Calculations on the short-circuited CoSi$_{2}$/o-Hf$_{0.5}$Zr$_{0.5}$O$_{2}$/CoSi$_{2}$ heterostructure (polar Pca2_1 phase, Si-terminated electrodes, all layers (001)-oriented) (8 cation planes thick, ordered alloy, fluorite-type CoSi2 strained to fit the film, abrupt single-domain model, polarization counted from cubic fluorite, with 1/2 O added for each outermost cation at its top interface, polarized toward the top interface, at the interface that the polarization points toward) with r2SCAN+rVV10 (remark: not checked against measurements; the electrode is strained by up to 5.1%) yield a number of contacts from film Hf to electrode Si, normalized by interface area of 15.1 per nm², a shortest Hf(film)–Si(electrode) distance of 3.06 Å and an average Hf(film)–Si(electrode) contact distance of 3.19 Å.